Computed values

crystal; space group; theory; remark; energy of mixing from Li2O and Na2O in the Fm-3m structure [meV/atom]
Na5Li3O4; P-43m; SCAN; doubtful: it includes the strain energy of another functional's geometry; 109.1
LiNa7O4; P-43m; LDA (VWN); doubtful: it includes the strain energy of another functional's geometry; 44.22